Simulation summary

crystal; space group; case; functional; remark; result
TiMoTe4; No. 187; under 6 GPa pressure; optB88-vdW; -; density of states at the Fermi level 0.297 states/eV per atom
Ag4CuNiSn2; No. 115; -; TPSS; -; density of states at the Fermi level 0.359 states/eV per atom
Ta4C3N; Fmm2; -; WC; -; density of states at the Fermi level 0.618 states/eV per atom
CaF2-type nickel disilicide; -; -; PBE; -; "density of states at the Fermi level 0.304 states/eV per atom; mean Fermi velocity 6.862 10⁵ m/s"
HgSiN2; No. 187; -; LAK; -; "density of states at the Fermi level 0.435 states/eV per atom; mean Fermi velocity 4.202 10⁵ m/s"
ZrNbN2; No. 156; under +2.25% shear between [1-100] and [0001]; r²SCAN; -; "density of states at the Fermi level 0.747 states/eV per atom; mean Fermi velocity 2.823 10⁵ m/s"
VWSb2; P-3m1; -; PBEsol; -; "density of states at the Fermi level 0.972 states/eV per atom; mean Fermi velocity 2.611 10⁵ m/s; spin polarisation near the Fermi level -39.78 %; largest spin moment on one atom 1.512 μB"
cubic perovskite SrNbO3; -; biaxial ε_∥ = +2.4%, (001) plane; PBE; doubtful: the k-mesh, or the interpolation on it, may be too coarse; density of states at the Fermi level 0.265 states/eV per atom
HfZrCN; No. 187; -; PBEsol; -; density of states at the Fermi level 0.250 states/eV per atom
PtRu2GaAl2; No. 65; under 10 GPa pressure; PBE+SOC; -; density of states at the Fermi level 0.209 states/eV per atom
Sn2GeC; No. 156; -; PBE; doubtful; "density of states at the Fermi level 0.184 states/eV per atom; mean Fermi velocity 3.742 10⁵ m/s"
TiZrGe; No. 63; biaxial ε_∥ = -1.2%, (001) plane; r2SCAN+SOC; -; density of states at the Fermi level 1.154 states/eV per atom
HfMoN; No. 31; keeping the HfTiN lattice; r²SCAN; -; density of states at the Fermi level 0.519 states/eV per atom
PbGe; No. 216; under 4 GPa pressure; r²SCAN; -; density of states at the Fermi level 0.108 states/eV per atom
Si4Ge3C; No. 215; biaxial ε_∥ = +3%, (001) plane; PBE; -; density of states at the Fermi level 0.058 states/eV per atom
W2AlNi; No. 25; under 8 GPa pressure; LAK; -; "density of states at the Fermi level 0.923 states/eV per atom; mean Fermi velocity 2.620 10⁵ m/s"